Computed values

TiV₂MoO₁₀ (P2₁) / G₀W₀@r2SCAN / calculated smallest vertical QP gap minus fundamental QP gap (G₀W₀ without e–h interaction) 0.13 eV
chromium aluminum carbide MAX phase(101̄2) (P6₃/mmc) / r²SCAN / surface energy γ 2.07 J/m^2
Zr5Pt2Cu3In3Sn2 (C2) / r2SCAN+rVV10 / heat of formation -0.65 eV/atom
Nb₃MoMnBeSi₂ (C2/m) / r²SCAN / modulus of rigidity (G) 103 GPa / E-modulus 262 GPa
Ta₁₁Ru₆Hg₂(001) (I4/mmm) / GGA-PBEsol / workfunction 3.97 eV
Mg₃AsN (Ibca) / HSE / calculated bandgap 0.00 eV
MgCdZn₂S₄ (I4̄) / r2SCAN+rVV10 / B0 71 GPa
ScCuSb (R3m), (11-23) surface / r²SCAN / surface energy γ 1.22 J/m^2
ReB3 (R-3m) / r²SCAN / B0 288 GPa
KBaSnNbO₆ (F4̄3m) / r²SCAN / B0 173 GPa
zinc selenite (Pnma) / HSE / calculated smallest direct gap 5.39 eV / calculated band gap with SOC 5.17 eV
calcium selenide(011̄2) (R3̄m) / r²SCAN / ionization potential 5.43 eV
LiAl₇V₅S₁₆ (P1) / r2SCAN+rVV10 / modulus of rigidity (G) 45 GPa / E-modulus 113 GPa
BaPbCdF₆ (P3m1) / r2SCAN+U / net spin moment 0.00 μB per atom
KB₄CN₃ (Cmcm) / r²SCAN / volume per atom 13.5 A^3/atom
CsHf₃TiN₅ (P2₁/m) / r²SCAN / calculated density 9.78 g/cm^3 / cohesive energy per atom 6.44 eV/atom / total density of states (TDOS) at EF 0.215 per eV per atom
Ta₄Co₅Sb₅ (I4̄), Hᵢ / r²SCAN / Eb of one added H atom -1.02 eV / ΔV_rel(H_i) 1.7 Å^3 / net cell magnetic moment change ΔM for one added H atom 0.00 μ_B
defect chalcopyrite zinc aluminum selenide / r2SCAN+rVV10 / B0 47 GPa; vs experimental value: bulk modulus = 43.7 GPa (defect chalcopyrite, second-order Birch-Murnaghan fit, high-pressure X-ray diffraction)
potassium plumbite(010) (P1̄) / r²SCAN / surface energy γ 0.26 J/m^2
Co₂MnGe(110) (Fm3̄m), slab: large / the study of adsorption in BEEF-vdW (on RPBE's structures) / BEEF-vdW error estimate for E_ads(H) 0.08 eV / BEEF-vdW error estimate for E_ads(N) 0.29 eV / BEEF-vdW ensemble uncertainty in the adsorption energy difference between H and N 0.24 eV
HfZr2Sb2N2 (R-3m) / r²SCAN / volume per atom 18.5 A^3/atom
Ba₂Mg₂As₂S (R3̄m) / HSE / calculated smallest direct gap 2.36 eV
MoGaAl (Amm2) / HSE / calculated bandgap 0.00 eV
Ta2Mo2C3 (C2/m) / r²SCAN / Wulff shape elongation 1.05 / flatness of the equilibrium crystal habit 1.06 / percentage area of the main crystallographic form in the equilibrium habit 66 % / ⟨γ⟩_Wulff 1.96 J/m^2 / energy of formation for a particle 5 nanometres in size -0.198 eV/atom / sphericity of the equilibrium crystal shape 0.83